Simulation summary

[GFN1-xTB (tight binding)] MoSSe in #187, ε = +1% along [0001], all other strain components zero (remark: doubtful: it relaxed to a cell whose proportions differ from the given one's by over 8%): wavenumber of the lowest-lying optical phonon at the Brillouin zone centre (negative if imaginary) = 17.28 cm-1
[MEAM (force field)] iron palladium in #166: wavenumber of the lowest-lying optical phonon at the Brillouin zone centre (negative if imaginary) = 90.81 cm-1
[PBE] ScAlN2 in #156: wavenumber of the lowest-lying optical phonon at the Brillouin zone centre (negative if imaginary) = 201.8 cm-1, mean high-frequency relative permittivity = 5.877, direction-averaged n(0) = 2.424, extraordinary minus ordinary refractive index = -0.010
[PBE] scandium aluminate in #161: wavenumber of the lowest-lying optical phonon at the Brillouin zone centre (negative if imaginary) = 229.1 cm-1
[SevenNet-l3i5 (machine-learned potential)] body-centered tetragonal zinc oxide, 6 GPa: wavenumber of the lowest-lying optical phonon at the Brillouin zone centre (negative if imaginary) = 28.16 cm-1
[CHGNet 0.3.0 (machine-learned potential)] SnPb3S4 in Cmmm, at 4 GPa: wavenumber of the lowest-lying optical phonon at the Brillouin zone centre (negative if imaginary) = -50.72 cm-1
[PBE+D3(BJ)] antimony trisulfide in #166, biaxially strained by +1.2% in the (0001) plane: wavenumber of the lowest-lying optical phonon at the Brillouin zone centre (negative if imaginary) = 54.98 cm-1
[PBEsol] Mg2SO in #123, +1% equibiaxial strain in (001), other strain components zero: wavenumber of the lowest-lying optical phonon at the Brillouin zone centre (negative if imaginary) = -196.3 cm-1, mean high-frequency relative permittivity = 4.589
[PET-OMat-S (machine-learned potential)] CaPd2As2 in I4/mmm, -3% biaxial strain in the (001) plane: wavenumber of the lowest-lying optical phonon at the Brillouin zone centre (negative if imaginary) = 62.11 cm-1
[SevenNet-l3i5 (machine-learned potential)] Cs2FBr in #225: wavenumber of the lowest-lying optical phonon at the Brillouin zone centre (negative if imaginary) = -29.57 cm-1
[rigid-ion Morse (force field)] rutile titanium dioxide, biaxially strained by -1.5% in the (100) plane: wavenumber of the lowest-lying optical phonon at the Brillouin zone centre (negative if imaginary) = 221.3 cm-1
[PBEsol] In3Al2As5 in #44: wavenumber of the lowest-lying optical phonon at the Brillouin zone centre (negative if imaginary) = 46.94 cm-1
[MACE-MPA-0 (machine-learned potential)] Mo2Ru3Ag3 in #38: wavenumber of the lowest-lying optical phonon at the Brillouin zone centre (negative if imaginary) = 31.23 cm-1
[PBE] double perovskite BYNO, biaxially strained by +0.75% in the (110) plane: wavenumber of the lowest-lying optical phonon at the Brillouin zone centre (negative if imaginary) = -88.00 cm-1, mean high-frequency relative permittivity = 4.799, direction-averaged n(0) = 2.191
[PBE] orthorhombic sodium tetrafluoroborate, biaxially strained by +2% in the (001) plane: wavenumber of the lowest-lying optical phonon at the Brillouin zone centre (negative if imaginary) = 32.75 cm-1, mean high-frequency relative permittivity = 1.727, direction-averaged n(0) = 1.314; vs experiment: unstrained NaBF4 (orthorhombic, Cmcm): refractive index = 1.3068 (at 589 nm, greatest principal value)
[PBE] ScNbN2O in #65, uniaxially strained by +2% along [010]: wavenumber of the lowest-lying optical phonon at the Brillouin zone centre (negative if imaginary) = 85.45 cm-1, mean high-frequency relative permittivity = 6.407, direction-averaged n(0) = 2.531